Simulation summary

Q: What does DFT-r2SCAN give for an O atom (bonded to 4 In; 3.26 Å from the defect) at interstitial H (charge +1; as a hydroxyl; nearest metals In at 2.6 Å, In at 2.6 Å, In at 3.0 Å, Ga at 3.2 Å and In at 3.8 Å) in amorphous In-Ga-Zn-O (In:Ga:Zn = 3:1:1) (remark: such values missed their lab check; a learned potential made the glass)?
A: The ¹⁷O quadrupole coupling C_Q (eQV_zz/h) is -1.36 MHz and the quadrupolar asymmetry parameter η_Q is 0.35.

Task: estimate the LAK on r2SCAN geometries result for an O atom (bonded to 4 In; 3.83 Å from the defect) at interstitial H (charge -1; as a hydroxyl; nearest metals In at 2.2 Å, In at 2.4 Å, In at 2.5 Å, In at 3.0 Å and In at 3.4 Å) in In2O3 (amorphous) (remark: such values missed their lab check; a learned potential made the glass; it may ionize in a larger cell; metals trap two of the electrons, and in HSE06 such forms are almost never as stable as charge +1; the sign means little, as η is near 1).
Answer: ¹⁷O quadrupole coupling C_Q (eQV_zz/h) -2.11 MHz

Task: estimate the DFT-r2SCAN result for an O atom (bonded to 3 In and 1 Ga; 3.45 Å from the defect) at interstitial H (charge +1; as a hydroxyl; nearest metals Zn at 2.4 Å, Ga at 2.4 Å, In at 2.4 Å, Ga at 2.8 Å and In at 2.8 Å) in amorphous In-Ga-Zn oxide (In:Ga:Zn = 1:2:1) (remark: such values missed their lab check; a learned potential made the glass).
Answer: ¹⁷O quadrupole coupling C_Q (eQV_zz/h) 1.43 MHz and quadrupolar asymmetry parameter η_Q 0.55

Q: What does r2SCAN with semicore states give for an O atom (bonded to 1 In and 4 Zn at 2.04 to 2.45 Å) in amorphous In-Ga-Zn-O (In:Ga:Zn = 3:1:2) (defect-free quenched configuration #4) (remark: such values missed their lab check; a learned potential made the glass)?
A: The ¹⁷O quadrupole coupling C_Q (eQV_zz/h) is -1.72 MHz.

Q: What does HSE06 on r2SCAN geometries give for an O atom (bonded to 1 In and 3 Zn; 3.17 Å from the defect) at an O vacancy holding one H (charge +1; as H on metal; the missing O was bonded to 1 Ga and 2 Zn; nearest metals Ga at 1.7 Å, Zn at 1.8 Å, Zn at 2.4 Å, Zn at 3.3 Å and Zn at 3.4 Å) in low-density amorphous structure of InGaZnO4 at 5.53 grams per cubic centimetre (remark: such values missed their lab check; a learned potential made the glass)?
A: The ¹⁷O quadrupole coupling C_Q (eQV_zz/h) is 3.14 MHz.

Q: What does HSE06 on r2SCAN geometries give for an O atom (bonded to 3 Ga; 3.47 Å from the defect) at interstitial H (charge +1; as a hydroxyl; nearest metals Ga at 2.4 Å, Ga at 2.5 Å, Ga at 2.5 Å, Ga at 2.7 Å and Ga at 2.8 Å) in Ga2O3 (amorphous) (remark: such values missed their lab check; a learned potential made the glass)?
A: The ¹⁷O quadrupole coupling C_Q (eQV_zz/h) is 6.29 MHz.

Task: estimate the HSE06 on r2SCAN geometries result for an O atom (bonded to 1 In and 2 Ga; 2.89 Å from the defect) at an O vacancy (charge +2; the missing O was bonded to 4 Ga; nearest metals Ga at 2.2 Å, Ga at 2.2 Å, Ga at 2.5 Å, Ga at 2.7 Å and Ga at 3.5 Å) in non-crystalline In-Ga oxide of metal composition In:Ga = 1:5 (remark: such values missed their lab check; a learned potential made the glass).
Answer: ¹⁷O quadrupole coupling C_Q (eQV_zz/h) 6.04 MHz

Q: What does DFT-r2SCAN give for an O atom (bonded to 1 Ga and 2 Zn; to 1 Ga and 3 Zn without the defect; 3.33 Å from the defect) at an O vacancy (charge +2; the missing O was bonded to 1 Ga and 3 Zn; nearest metals Zn at 2.0 Å, Zn at 2.5 Å, Zn at 2.7 Å, Ga at 2.8 Å and Ga at 3.1 Å) in amorphous In-Ga-Zn-O (In:Ga:Zn = 1:3:6) (remark: such values missed their lab check; a learned potential made the glass; includes a lasting rearrangement of the glass)?
A: The ¹⁷O quadrupole coupling C_Q (eQV_zz/h) is 4.54 MHz and the quadrupolar asymmetry parameter η_Q is 0.27.

Task: estimate the HSE06 on r2SCAN geometries result for an O atom (bonded to 1 In and 3 Zn at 1.98 to 2.11 Å) in non-crystalline In-Zn oxide of metal composition In:Zn = 1:1 (defect-free quenched configuration #3) (remark: such values missed their lab check; a learned potential made the glass; the sign means little, as η is near 1).
Answer: ¹⁷O quadrupole coupling C_Q (eQV_zz/h) -2.47 MHz

Q: What does DFT-r2SCAN give for an O atom (bonded to 2 In and 1 Ga; 3.42 Å from the defect) at an O vacancy (charge 0; the missing O was bonded to 3 In and 1 Zn; nearest metals Zn at 1.7 Å, In at 1.8 Å, In at 2.2 Å, In at 2.6 Å and Zn at 3.5 Å) in amorphous In-Ga-Zn oxide (In:Ga:Zn = 2:1:1) (remark: such values missed their lab check; a learned potential made the glass)?
A: The ¹⁷O quadrupole coupling C_Q (eQV_zz/h) is 4.98 MHz and the quadrupolar asymmetry parameter η_Q is 0.32.

Q: What does r2SCAN with semicore states give for an O atom (bonded to 2 Ga and 1 Zn at 1.83 to 1.98 Å) in amorphous In-Ga-Zn-O (In:Ga:Zn = 2:3:1) (defect-free quenched configuration #2) (remark: such values missed their lab check; a learned potential made the glass)?
A: The ¹⁷O quadrupole coupling C_Q (eQV_zz/h) is 5.17 MHz.

Task: estimate the LAK on r2SCAN geometries result for an O atom (bonded to 1 Ga and 3 Zn at 1.84 to 2.04 Å) in amorphous In-Ga-Zn-O (In:Ga:Zn = 2:1:2) (defect-free quenched configuration #3) (remark: such values missed their lab check; a learned potential made the glass; the sign means little, as η is near 1).
Answer: ¹⁷O quadrupole coupling C_Q (eQV_zz/h) 2.14 MHz

Task: estimate the HSE06 on r2SCAN geometries result for an O atom (bonded to 3 In and 1 Zn; 3.51 Å from the defect) at an O vacancy (charge 0; the missing O was bonded to 1 In and 3 Zn; nearest metals Zn at 1.6 Å, Zn at 1.7 Å, In at 2.2 Å, Zn at 2.6 Å and Zn at 3.1 Å) in non-crystalline In-Zn oxide of metal composition In:Zn = 1:5 (remark: such values missed their lab check; a learned potential made the glass).
Answer: ¹⁷O quadrupole coupling C_Q (eQV_zz/h) 3.28 MHz

Q: What does HSE06 on r2SCAN geometries give for an O atom (bonded to 2 In and 1 Ga; 3.10 Å from the defect) at an O vacancy holding two H (charge 0; as two H on metals; the missing O was bonded to 1 In and 2 Ga; nearest metals Ga at 1.8 Å, In at 2.2 Å, Ga at 2.5 Å, Ga at 2.9 Å and Ga at 3.5 Å) in non-crystalline In-Ga oxide of metal composition In:Ga = 3:1 (remark: such values missed their lab check; a learned potential made the glass)?
A: The ¹⁷O quadrupole coupling C_Q (eQV_zz/h) is -5.51 MHz.

Task: estimate the DFT-r2SCAN result for an O atom (bonded to 2 Ga and 1 Zn at 1.83 to 2.01 Å) in amorphous In-Ga-Zn oxide (In:Ga:Zn = 1:3:2) (defect-free, quenched sample 4) (remark: such values missed their lab check; a learned potential made the glass).
Answer: ¹⁷O quadrupole coupling C_Q (eQV_zz/h) 3.61 MHz and quadrupolar asymmetry parameter η_Q 0.55

Q: What does LAK on r2SCAN geometries give for an O atom (bonded to 2 In and 2 Zn; 2.86 Å from the defect) at an O vacancy (charge 0; the missing O was bonded to 2 In and 1 Zn; nearest metals Zn at 1.6 Å, In at 1.9 Å, In at 2.3 Å, Zn at 2.7 Å and Zn at 3.1 Å) in amorphous In-Zn oxide (In:Zn = 1:3) (remark: such values missed their lab check; a learned potential made the glass; it may ionize in a larger cell)?
A: The ¹⁷O quadrupole coupling C_Q (eQV_zz/h) is 1.16 MHz.

Q: What does DFT-r2SCAN give for an O atom (bonded to 1 In, 1 Ga and 1 Zn; 3.06 Å from the defect) at an O vacancy (charge +2; the missing O was bonded to 3 Ga; nearest metals Ga at 2.0 Å, Ga at 2.1 Å, Ga at 2.2 Å, Ga at 2.9 Å and Ga at 3.5 Å) in amorphous In-Ga-Zn-O (In:Ga:Zn = 1:4:1) (remark: such values missed their lab check; a learned potential made the glass; includes a lasting rearrangement of the glass)?
A: The ¹⁷O quadrupole coupling C_Q (eQV_zz/h) is 4.58 MHz and the quadrupolar asymmetry parameter η_Q is 0.44.

Q: What does HSE06 on r2SCAN geometries give for an O atom (bonded to 2 In, 1 Ga and 1 Zn at 1.87 to 2.43 Å) in amorphous In-Ga-Zn oxide (In:Ga:Zn = 10:1:1) (defect-free, quenched sample 4) (remark: such values missed their lab check; a learned potential made the glass)?
A: The ¹⁷O quadrupole coupling C_Q (eQV_zz/h) is 2.16 MHz.

Q: What does DFT-r2SCAN give for an O atom (bonded to 1 In and 3 Zn; 2.64 Å from the defect) at an O vacancy holding two H (charge +2; as one H on metal and a hydroxyl; the missing O was bonded to 2 In and 2 Zn; nearest metals In at 2.0 Å, Zn at 2.5 Å, In at 2.8 Å, Zn at 3.1 Å and Zn at 3.5 Å) in amorphous In-Ga-Zn oxide (In:Ga:Zn = 1:1:2) (remark: such values missed their lab check; a learned potential made the glass)?
A: The ¹⁷O quadrupole coupling C_Q (eQV_zz/h) is 2.62 MHz and the quadrupolar asymmetry parameter η_Q is 0.38.

Q: What does LAK on r2SCAN geometries give for an O atom (bonded to 2 In and 2 Zn at 1.90 to 2.35 Å) in amorphous In-Ga-Zn-O (In:Ga:Zn = 4:2:3) (defect-free quenched configuration #5) (remark: such values missed their lab check; a learned potential made the glass)?
A: The ¹⁷O quadrupole coupling C_Q (eQV_zz/h) is 1.12 MHz.

Task: estimate the DFT-r2SCAN result for an O atom (bonded to 3 In; 2.92 Å from the defect) (the lower in coupling of 2 such) at interstitial H (charge -1; as H on metal; nearest metals In at 1.8 Å, In at 2.6 Å, In at 2.7 Å, In at 3.0 Å and In at 3.1 Å) in non-crystalline In-Zn oxide of metal composition In:Zn = 5:1 (remark: such values missed their lab check; a learned potential made the glass; usually not the lowest form at this charge).
Answer: ¹⁷O quadrupole coupling C_Q (eQV_zz/h) -4.34 MHz and quadrupolar asymmetry parameter η_Q 0.41

Q: What does HSE06 on r2SCAN geometries give for an O atom (bonded to 2 Ga and 1 Zn at 1.82 to 2.04 Å) in non-crystalline Ga-Zn oxide of metal composition Ga:Zn = 1:1 (defect-free quenched configuration #1) (remark: such values missed their lab check; a learned potential made the glass)?
A: The ¹⁷O quadrupole coupling C_Q (eQV_zz/h) is 5.87 MHz.

Q: What does HSE06 on r2SCAN geometries give for an O atom (bonded to 2 In and 2 Ga; to 2 In and 1 Ga without the defect; 3.34 Å from the defect) at interstitial H (charge -1; as a hydroxyl; nearest metals Ga at 2.7 Å, In at 2.7 Å, In at 2.8 Å, In at 2.9 Å and In at 3.1 Å) in amorphous In-Ga-Zn-O (In:Ga:Zn = 2:2:1) (remark: such values missed their lab check; a learned potential made the glass; metals trap two of the electrons, and in HSE06 such forms are almost never as stable as charge +1)?
A: The ¹⁷O quadrupole coupling C_Q (eQV_zz/h) is 3.69 MHz.

Q: What does LAK on r2SCAN geometries give for an O atom (bonded to 3 In and 1 Ga; to 2 In and 1 Ga without the defect; 2.64 Å from the defect) at an O vacancy (charge 0; the missing O was bonded to 1 In, 1 Ga and 2 Zn; nearest metals Zn at 1.7 Å, In at 1.7 Å, Ga at 2.0 Å, Zn at 2.4 Å and Zn at 3.5 Å) in amorphous In-Ga-Zn-O (In:Ga:Zn = 2:1:3) (remark: such values missed their lab check; a learned potential made the glass; it may ionize in a larger cell; includes a lasting rearrangement of the glass)?
A: The ¹⁷O quadrupole coupling C_Q (eQV_zz/h) is 2.93 MHz.

Task: estimate the LAK on r2SCAN geometries result for an O atom (neighbours Zn at 1.92 Å (which has 5 O), In at 2.04 Å (6 O), In at 2.09 Å (6 O); 3.72 Å from the defect) at interstitial H (charge -1; as H on metal; nearest metals Zn at 1.7 Å, Zn at 1.8 Å, In at 2.6 Å, In at 2.9 Å and Ga at 3.0 Å) in amorphous In-Ga-Zn-O (In:Ga:Zn = 5:1:6) (remark: such values missed their lab check; a learned potential made the glass; usually not the lowest form at this charge).
Answer: ¹⁷O quadrupole coupling C_Q (eQV_zz/h) 3.85 MHz and quadrupolar asymmetry parameter η_Q 0.53

Task: estimate the HSE06 on r2SCAN geometries result for an O atom (bonded to 3 Ga; 3.44 Å from the defect) at interstitial H (charge +1; as a hydroxyl; nearest metals Ga at 2.5 Å, Ga at 2.5 Å, Zn at 2.6 Å, Zn at 2.9 Å and Ga at 3.1 Å) in non-crystalline Ga-Zn oxide of metal composition Ga:Zn = 5:1 (remark: such values missed their lab check; a learned potential made the glass).
Answer: ¹⁷O quadrupole coupling C_Q (eQV_zz/h) 6.14 MHz